First-principles data

[r²SCAN] cubic K3Sb (Fm-3m) (remark: doubtful): hole mass (harmonic mean over directions) = 0.607 m_e
[r²SCAN] ordered Ga₀.₂₅Al₀.₇₅N (P4̄3m, no. 215): hole mass (harmonic mean over directions) = 0.643 m_e
[PBE] Sr₂HfSnO₆ (Fm3̄m, no. 225), at 4 GPa (remark: doubtful): hole mass (harmonic mean over directions) = 1.250 m_e
[PBE] Au₂BiSbSe₄ (Cc, no. 9), using the Au₂BiSbS₄ cell parameters: hole mass (harmonic mean over directions) = 0.698 m_e
[r2SCAN+rVV10] ScGe₂SbTe₅ (P3m1, no. 156): hole mass (harmonic mean over directions) = 0.085 m_e
[r²SCAN] ordered SnS₁.₅Se₀.₅ (Imm2, no. 44), uniaxial strain ∥ [100]: -2.4% (remark: doubtful): hole mass (harmonic mean over directions) = 0.515 m_e
[r²SCAN] Al₃As₂Sb (I4̄m2, no. 119): hole mass (harmonic mean over directions) = 0.241 m_e
[PBEsol+D3(BJ)] AlBN2 (P3m1): hole mass (harmonic mean over directions) = 0.812 m_e
[PBE] Ge3N4 (P31c), +3% biaxial strain in the (0001) plane (remark: doubtful): hole mass (harmonic mean over directions) = 1.308 m_e
[rSCAN] Ba₂ZrSnO₆ (P4/mmm, no. 123), uniaxial strain ∥ [100]: -0.5%: hole mass (harmonic mean over directions) = 1.409 m_e, energy relative to the unstrained cell = 0.364 meV/atom, uniaxial stress, positive in tension = -1.387 GPa
[PBE] GaAl6PAs6 (Imm2), +1.5% shear strain between [010] and [100]: hole mass (harmonic mean over directions) = 0.249 m_e, energy relative to the unstrained cell = 0.466 meV/atom, shear stress = 0.429 GPa
[r2SCAN+D4] ordered CdS₀.₅Se₀.₅ (R3m, no. 160): hole mass (harmonic mean over directions) = 0.281 m_e
[PBE] ordered Rb₀.₆Na₀.₄Br (I4/mmm, no. 139), at 6 GPa: hole mass (harmonic mean over directions) = 1.523 m_e
[GLLB-SC] HfZr₂TiO₈ (P2, no. 3), [010], [001] shear strain component = +1.5% (remark: doubtful): hole mass (harmonic mean over directions) = 3.714 m_e
[PW91] Ge2SSe (P21/m), -2.4% uniaxial strain along [100]: hole mass (harmonic mean over directions) = 0.499 m_e
[PBE] Ta₂O₅ (Pmmn, no. 59), ε = -2.25% along [010], all other strain components zero: hole mass (harmonic mean over directions) = 2.271 m_e, energy relative to the unstrained cell = 7.765 meV/atom, uniaxial stress, positive in tension = -7.878 GPa
[r²SCAN] α-LiGaO₂, ε = +2.4% along [112̄0], all other strain components zero: hole mass (harmonic mean over directions) = 1.617 m_e, energy relative to the unstrained cell = 4.897 meV/atom, uniaxial stress, positive in tension = 8.067 GPa
[PBEsol] LiInS₂ (P3m1, no. 156): hole mass (harmonic mean over directions) = 0.783 m_e, shear modulus (Hill average) = 14.13 GPa, Young's modulus (Hill average) = 37.65 GPa, elastic constant C11 = 69.71 GPa, elastic constant C12 = 36.45 GPa
[PW91] LuTaO₄ (P2₁, no. 4) (remark: doubtful): hole mass (harmonic mean over directions) = 2.157 m_e
[PBE] AgLiTaNbO₆ (R3, no. 146) (remark: doubtful): hole mass (harmonic mean over directions) = 2.131 m_e
[r²SCAN] Li2TaNbO6 (R-3), +1% uniaxial strain along [11-20] (remark: doubtful): hole mass (harmonic mean over directions) = 1.711 m_e
[PBE+D3(BJ)] CdSnS₂ (R3m, no. 160), uniaxial strain ∥ [11̄00]: +1.5%: hole mass (harmonic mean over directions) = 0.451 m_e, energy relative to the unstrained cell = 0.539 meV/atom, uniaxial stress, positive in tension = 0.479 GPa
[vdW-DF] Mg₂SiSe₆S, sheet: hole mass (harmonic mean over directions) = 0.600 m_e
[PBE] ordered AlAs₀.₅Sb₀.₅ (Pmn2₁, no. 31), ε = -4.5% along [010], all other strain components zero (remark: doubtful): hole mass (harmonic mean over directions) = 0.316 m_e
[PBEsol] orthorhombic Ca₂Si, ε = -3% along [010], all other strain components zero (remark: doubtful: the gap is so narrow that the bands may be inverted): hole mass (harmonic mean over directions) = 0.456 m_e
[mBJ] HgZnSTe (P3m1, no. 156): hole mass (harmonic mean over directions) = 0.204 m_e
[r²SCAN] WSSe, sheet, in-plane strain: +2%, biaxial: hole mass (harmonic mean over directions) = 1.707 m_e, energy relative to the unstrained cell = 12.38 meV/atom, mean in-plane stress, positive in tension = 3.197 N/m
[optB88-vdW] LuAl₃O₆ (R3, no. 146), uniaxial strain ∥ [11̄00]: +1.6% (remark: doubtful): hole mass (harmonic mean over directions) = 2.286 m_e
[LDA] SnGe₃SSe₃ (Pm, no. 6), uniaxial strain ∥ [001]: +3%: hole mass (harmonic mean over directions) = 0.285 m_e, energy relative to the unstrained cell = 3.793 meV/atom, uniaxial stress, positive in tension = 1.767 GPa
[r2SCAN+rVV10] BaSrHf₂O₆ (Amm2, no. 38) (remark: doubtful): hole mass (harmonic mean over directions) = 1.239 m_e
[PBE] ZrSnHf2Si4O16 (Immm), -3.6% biaxial strain in the (001) plane (remark: doubtful): hole mass (harmonic mean over directions) = 1.631 m_e
[PBEsol+D3(BJ)] ordered MgS₀.₅Se₀.₅ (R3̄m, no. 166), +1.2% biaxial strain parallel to (112̄0): hole mass (harmonic mean over directions) = 0.391 m_e, energy relative to the unstrained cell = 2.606 meV/atom, mean in-plane stress, positive in tension = 1.850 GPa